Calculated properties

## BaIrF6 [R-3]
hybrid DFT (HSE06) results
dominant Raman peak frequency from the HSE06 hybrid functional: 632 cm^-1
absolute Raman efficiency of the dominant line above 50 cm⁻¹ at the HSE06 level: 84.8 10⁻⁹ per cm and steradian
HSE06 differential Raman cross section per unit volume summed over all non-LO lines above 50 cm⁻¹: 224.4 10⁻⁹ per cm and steradian
area of the dominant Raman line normalised to that of the whole spectrum, from the HSE06 hybrid functional: 38 %
HSE06 maximum zone-center phonon frequency without the non-analytical term correction: 632 cm^-1

## K3Ni2SbO6 [C2/m]
hybrid DFT (HSE06) results
dominant Raman peak frequency from the HSE06 hybrid functional: 625 cm^-1
absolute Raman efficiency of the dominant line above 50 cm⁻¹ at the HSE06 level: 117.7 10⁻⁹ per cm and steradian
HSE06 differential Raman cross section per unit volume summed over all non-LO lines above 50 cm⁻¹: 149.1 10⁻⁹ per cm and steradian
area of the dominant Raman line normalised to that of the whole spectrum, from the HSE06 hybrid functional: 79 %
HSE06 maximum zone-center phonon frequency without the non-analytical term correction: 625 cm^-1